Relaxed structures from a DFT study of a 3-layer stack of α-In2Se3-type Ga2Se3 (fourfold side down) in AbBcA BcCaB CaAbC stacking; sites lettered from the bottom, anions in capitals

They can include metastable forms, forms that only their symmetry keeps from distorting, and reference structures, such as a clean host or a free molecule. Many lattices were held, and may come from another functional.

A free-standing sheet (6 Ga and 9 Se atoms), relaxed in r2SCAN+rVV10:
15
Lattice="3.2704 -1.8882 0 3.2704 1.8882 0 0 0 40" pbc="T T F"
Se 0 0 7.346
Ga 2.18 0 8.475
Se 2.18 0 10.801
Ga 4.361 0 12.394
Se 0 0 13.635
Se 2.18 0 16.863
Ga 4.361 0 17.987
Se 4.361 0 20.318
Ga 0 0 21.904
Se 2.18 0 23.146
Se 4.361 0 26.368
Ga 0 0 27.492
Se 0 0 29.823
Ga 2.18 0 31.421
Se 4.361 0 32.66

A free-standing sheet (6 Ga and 9 Se atoms), relaxed in rev-vdW-DF2:
15
Lattice="3.2977 -1.9039 0 3.2977 1.9039 0 0 0 40" pbc="T T F"
Se 0 0 7.362
Ga 2.198 0 8.512
Se 2.198 0 10.869
Ga 4.397 0 12.461
Se 0 0 13.724
Se 2.198 0 16.821
Ga 4.397 0 17.968
Se 4.397 0 20.331
Ga 0 0 21.915
Se 2.198 0 23.182
Se 4.397 0 26.28
Ga 0 0 27.427
Se 0 0 29.79
Ga 2.198 0 31.389
Se 4.397 0 32.65

A free-standing sheet (6 Ga and 9 Se atoms), relaxed in optB86b-vdW:
15
Lattice="3.2911 -1.9001 0 3.2911 1.9001 0 0 0 40" pbc="T T F"
Se 0 0 7.359
Ga 2.194 0 8.511
Se 2.194 0 10.866
Ga 4.388 0 12.456
Se 0 0 13.721
Se 2.194 0 16.823
Ga 4.388 0 17.971
Se 4.388 0 20.332
Ga 0 0 21.915
Se 2.194 0 23.182
Se 4.388 0 26.283
Ga 0 0 27.432
Se 0 0 29.792
Ga 2.194 0 31.389
Se 4.388 0 32.651

A free-standing sheet (6 Ga and 9 Se atoms), relaxed in LDA:
15
Lattice="3.2352 -1.8678 0 3.2352 1.8678 0 0 0 40" pbc="T T F"
Se 0 0 7.643
Ga 2.157 0 8.776
Se 2.157 0 11.097
Ga 4.314 0 12.653
Se 0 0 13.902
Se 2.157 0 16.874
Ga 4.314 0 18.004
Se 4.314 0 20.333
Ga 0 0 21.88
Se 2.157 0 23.133
Se 4.314 0 26.101
Ga 0 0 27.231
Se 0 0 29.56
Ga 2.157 0 31.123
Se 4.314 0 32.369
